Computed values

With HSE, we obtain for a freestanding sheet of GeBi2Te4 in R-3m (2-layer slab) a conduction band minimum below the vacuum level of 4.2 eV.
With r²SCAN, we obtain for the (101) facet of TiSb2 in I4/mcm (t_film = 10.8 Å) a near-Fermi-level density of states (DOS, window half-width ≈ 0.2 eV) of 0.554 states/eV per atom.
Calculations on TaWN2 in P-6m2 with GGA-PBE yield an average volume per atom of 11 Å³ per atom.
Calculations on the point defect Li_i[0] in GeSi3O8 in Cmmm (periodic cell with 24 atoms) with GGA-PBEsol yield a calculated maximum bandgap in the neighbourhood of the Fermi energy of 3.822 eV and a calculated energy gap between occupied and unoccupied states of 0.000 eV.
With GGA-PBEsol, we obtain for AuAgIn in F-43m a lattice constant a of 6.372 Å.
Calculations on a (001)-oriented film of AuCu5 (approx. thickness: 13 Å, orientation: {111} (parent cubic basis), substitution: Ni for outermost Cu) with WC yield a near-Fermi-level density of states (DOS, window half-width ≈ 0.2 eV) of 1.010 states/eV per atom, a spin polarisation of the electronic states near the Fermi level of -63.03 % and a maximum local spin moment of 0.601 μ_B.
With LDA, we obtain for Nb2CP MAX phase a near-Fermi-level density of states (DOS, window half-width ≈ 0.2 eV) of 0.324 states/eV per atom.
Calculations on Sb substituting for Se (next to 2 Nb and 1 W) in NbW2MoSe8 in Pmm2 (12.5% Sb) with r2SCAN+rVV10 (remark: doubtful: the average over energy may be far from the value at the Fermi level itself, and can even change the other way) yield a near-Fermi-level density of states (DOS, window half-width ≈ 0.4 eV) of 0.243 states/eV per atom.
With SevenNet-0+D3(BJ) (machine-learned potential), we obtain for the point defect V_Se[0] in Se in P3_121 (27-atom cell, μ_i = μ_i(pure element)) a ΔE_f of 0.6 eV.
With GGA-PBEsol, we obtain for a neutral Si vacancy in Li2TiSiO5 in P4/nmm (36-atom cell) a total magnetization of the cell of 4 μ_B and a maximum local spin moment of 0.739 μ_B.
As measured, NaCl (Fm-3m) has a surface energy of 0.3 J/m² (in air, splitting). Calculations on the (110) facet of rock-salt NaCl in Fm-3m (t_film = 9.9 Å) with GGA-PBEsol yield an E_surf of 0.4 J m-2.
With HSE, we obtain for the (11-20) facet of Pb2TeS in R-3m (t_film = 10.9 Å) an IP of 4.7 eV.